B3LYP predicts that MnPd2O6 (space group P-31m) has a largest local magnetic moment (spin contribution) of 2.748 μB.

r2SCAN gives Ag5Sn (space group C2, No. 5) an E_form of 0.01 eV per atom.

r2SCAN gives LiS (lithium disulfide) (space group P-1, No. 2) (remark: without LO-TO splitting) a highest optical phonon frequency at Γ of 461 cm⁻¹.

LDA gives HgZn3S2Se2 (space group Pmm2, No. 25) a minimum optical phonon frequency ω_min at the Γ point (imaginary modes negative) of 29.30 cm⁻¹.